First-principles data

perovskite-type RbNbO₃ in Amm2, No. 38 by r2SCAN+rVV10 → crystal density 5.55 g cm⁻³, decomposition energy (negative if stable) -58 meV per atom, cohesive energy (E_coh) 5.99 eV atom⁻¹
NiPdSi in P6̄2m, No. 189 by r2SCAN → crystal density 8.60 g cm⁻³, decomposition energy (negative if stable) 41 meV per atom, cohesive energy (E_coh) 5.08 eV atom⁻¹, D(E_F) 0.23 per eV per atom